monoclinic NaO3Cl [P2_1/m], (001) surface, 18.7 Å film
functional: GGA-PBEsol
average distance from each atom to its closest neighbor: 1.696 angstrom
slab thickness between the outermost nuclei: 17.69 angstrom
minimum distance between any two atoms: 1.480 angstrom

InS [P63/mmc], sheet, 3 layers
functional: PBE+D3(BJ)
average distance from each atom to its closest neighbor: 2.529 angstrom
thickness d from the bottommost to the topmost atom: 21.34 angstrom
avg. interlayer spacing: 8.085 angstrom

monoclinic ReMoNbS6 [Cm], freestanding sheet, 1 layer
functional: r2SCAN+D3(BJ)
average distance from each atom to its closest neighbor: 2.399 angstrom
thickness d from the bottommost to the topmost atom: 3.175 angstrom
lattice constant a: 3.192 angstrom
unit-cell parameter b: 16.58 angstrom

wurtzite ZnS [P63mc], (10-10) surface, 10.0 Å film
functional: GGA-PBE
average distance from each atom to its closest neighbor: 2.296 angstrom
slab thickness between the outermost nuclei: 8.107 angstrom
minimum distance between any two atoms: 2.225 angstrom

O3-CrKS2, (11-20) surface, 3.6 Å film
functional: GGA-PBEsol
average distance from each atom to its closest neighbor: 2.492 angstrom
slab thickness between the outermost nuclei: 2.584 angstrom
minimum distance between any two atoms: 2.264 angstrom

TiAl2N3 [Pmmn], (010) surface, 6.1 Å film
functional: GGA-PBEsol
average distance from each atom to its closest neighbor: 2.010 angstrom
slab thickness between the outermost nuclei: 4.305 angstrom
minimum distance between any two atoms: 1.978 angstrom

orthorhombic NiCoRu2 [Pmmm], (110) surface, 8.4 Å film
functional: GGA-PBEsol
average distance from each atom to its closest neighbor: 2.481 angstrom
slab thickness between the outermost nuclei: 6.269 angstrom
minimum distance between any two atoms: 2.455 angstrom

monoclinic BiSbSeTe2 [P2/m], freestanding sheet, 2 layers
functional: PBE+D3(BJ)
average distance from each atom to its closest neighbor: 3.001 angstrom
thickness d from the bottommost to the topmost atom: 17.10 angstrom
avg. interlayer spacing: 9.907 angstrom

tetragonal NbTaN [P4/nmm], (100) surface, 7.8 Å film
functional: GGA-PBEsol
average distance from each atom to its closest neighbor: 2.115 angstrom
slab thickness between the outermost nuclei: 6.522 angstrom
minimum distance between any two atoms: 1.999 angstrom

orthorhombic Pt2GeSi [Pmc2_1], (010) surface, 18.0 Å film
functional: GGA-PBEsol
average distance from each atom to its closest neighbor: 2.415 angstrom
slab thickness between the outermost nuclei: 16.56 angstrom
minimum distance between any two atoms: 2.332 angstrom

Sb3GaSe3STe2, freestanding sheet
functional: GGA-PBEsol
average distance from each atom to its closest neighbor: 2.705 angstrom
thickness d from the bottommost to the topmost atom: 6.586 angstrom
lattice constant a: 3.974 angstrom
unit-cell parameter b: 7.044 angstrom
mean nearest-neighbour (NN) distance of selenium for a coordination number of 3: 2.770 angstrom
mean nearest-neighbour (NN) distance of sulfur for a coordination number of 3: 2.705 angstrom

KI, film, in (001) orientation,, about 10 Å thick, with Rb for the outermost K
functional: GGA-PBEsol
average distance from each atom to its closest neighbor: 3.496 angstrom
thickness d from the bottommost to the topmost atom: 7.165 angstrom
minimum distance d_min from a substitution site to any atom in the rest of the slab: 3.496 angstrom

orthorhombic RuS2 [Pnnm], (100) surface, 4.5 Å film
functional: GGA-PBEsol
average distance from each atom to its closest neighbor: 2.161 angstrom
slab thickness between the outermost nuclei: 3.848 angstrom
minimum distance between any two atoms: 2.112 angstrom

CuAu-type BiNa, (101) surface, 16.9 Å film
functional: GGA-PBE
average distance from each atom to its closest neighbor: 3.329 angstrom
slab thickness between the outermost nuclei: 14.21 angstrom
minimum distance between any two atoms: 3.199 angstrom

rhombohedral PtTe [R-3m], (10-11) surface, 10.1 Å film
functional: GGA-PBEsol
average distance from each atom to its closest neighbor: 2.570 angstrom
slab thickness between the outermost nuclei: 10.61 angstrom
minimum distance between any two atoms: 2.561 angstrom

rhombohedral GeBi2Se4 [R3m], freestanding sheet, 2 layers
functional: r2SCAN+rVV10
average distance from each atom to its closest neighbor: 2.815 angstrom
thickness d from the bottommost to the topmost atom: 24.08 angstrom
avg. interlayer spacing: 13.46 angstrom

orthorhombic Bi2Li2Se3S [Imm2], (100) surface, 8.4 Å film
functional: DFT-LDA
average distance from each atom to its closest neighbor: 2.659 angstrom
slab thickness between the outermost nuclei: 5.695 angstrom
minimum distance between any two atoms: 2.588 angstrom

rhombohedral CdSiCl6 [R3], freestanding sheet, 2 layers
functional: rev-vdW-DF2
average distance from each atom to its closest neighbor: 2.292 angstrom
thickness d from the bottommost to the topmost atom: 8.356 angstrom
avg. interlayer spacing: 5.694 angstrom

trigonal Te [P3_121], (0001) surface, 10.0 Å film
functional: r²SCAN
average distance from each atom to its closest neighbor: 2.761 angstrom
slab thickness between the outermost nuclei: 7.032 angstrom
minimum distance between any two atoms: 2.669 angstrom

orthorhombic W2GeSi3 [Amm2], (010) surface, 6.9 Å film
functional: GGA-PBE
average distance from each atom to its closest neighbor: 2.546 angstrom
slab thickness between the outermost nuclei: 5.192 angstrom
minimum distance between any two atoms: 2.480 angstrom

4Hb-TaSe2 [P6_3/mmc], freestanding sheet, 1 layer
functional: PBE+D3(BJ)
average distance from each atom to its closest neighbor: 2.599 angstrom
thickness d from the bottommost to the topmost atom: 3.334 angstrom
lattice constant a: 3.454 angstrom

zinc-blende GaBi [F-43m], (110) surface, 11.2 Å film
functional: GGA-PBEsol
average distance from each atom to its closest neighbor: 2.729 angstrom
slab thickness between the outermost nuclei: 9.486 angstrom
minimum distance between any two atoms: 2.710 angstrom

cubic TlCl [Fm-3m], (001) surface, 9.8 Å film
functional: GGA-PBE
average distance from each atom to its closest neighbor: 3.183 angstrom
slab thickness between the outermost nuclei: 6.381 angstrom
minimum distance between any two atoms: 3.176 angstrom

Fe2CoNiB2 [Fmm2], (110) surface, 5.3 Å film
functional: DFT-LDA
average distance from each atom to its closest neighbor: 2.019 angstrom
slab thickness between the outermost nuclei: 4.510 angstrom
minimum distance between any two atoms: 1.955 angstrom

monoclinic Sn2GeSi [Cm], (010) surface, 8.2 Å film
functional: GGA-PBEsol
average distance from each atom to its closest neighbor: 2.606 angstrom
slab thickness between the outermost nuclei: 5.656 angstrom
minimum distance between any two atoms: 2.452 angstrom

rhombohedral TaTiCN [R3m], (11-20) surface, 6.1 Å film
functional: GGA-PBEsol
average distance from each atom to its closest neighbor: 2.049 angstrom
slab thickness between the outermost nuclei: 4.670 angstrom
minimum distance between any two atoms: 1.986 angstrom

tetragonal HgAg2SiTe4 [I-42m], (100) surface, 6.2 Å film
functional: DFT-LDA
average distance from each atom to its closest neighbor: 2.550 angstrom
slab thickness between the outermost nuclei: 6.346 angstrom
minimum distance between any two atoms: 2.431 angstrom

WTaSi4, film, in (010) orientation,, about 8 Å thick ({001} on the underlying tetragonal axes), with As for the outermost Si
functional: GGA-PBEsol
average distance from each atom to its closest neighbor: 2.606 angstrom
thickness d from the bottommost to the topmost atom: 6.849 angstrom
minimum distance d_min from a substitution site to any atom in the rest of the slab: 2.646 angstrom

monoclinic MoTi [C2/m], (110) surface, 6.9 Å film
functional: DFT-LDA
average distance from each atom to its closest neighbor: 2.511 angstrom
slab thickness between the outermost nuclei: 5.512 angstrom
minimum distance between any two atoms: 2.461 angstrom

ZrSnSe4 [P2/m], sheet, 2 layers
functional: PBE+D3(BJ)
average distance from each atom to its closest neighbor: 2.695 angstrom
thickness d from the bottommost to the topmost atom: 9.294 angstrom
avg. interlayer spacing: 6.083 angstrom

InGaAlSb3 [Imm2], (100) surface, 11.1 Å film
functional: GGA-PBEsol
average distance from each atom to its closest neighbor: 2.679 angstrom
slab thickness between the outermost nuclei: 9.611 angstrom
minimum distance between any two atoms: 2.615 angstrom

rhombohedral Zn2STe [R3m], (11-20) surface, 4.0 Å film
functional: GGA-PBEsol
average distance from each atom to its closest neighbor: 2.329 angstrom
slab thickness between the outermost nuclei: 2.848 angstrom
minimum distance between any two atoms: 2.247 angstrom